Calculated properties

LAK on r2SCAN geometries gives an O atom (bonded to 1 In and 3 Zn; 3.52 Å from the defect) at an O vacancy holding two H (charge +2; as one H on metal and a hydroxyl; the missing O was bonded to 2 In and 2 Zn; nearest metals In at 1.9 Å, Zn at 2.1 Å, Zn at 2.2 Å, Ga at 3.1 Å and In at 3.2 Å) in amorphous mixed oxide of indium, gallium and zinc in the atomic proportions 1:1:4 (remark: such values missed their lab check; a learned potential made the glass) a quadrupole coupling C_Q of ¹⁷O of 2.45 MHz.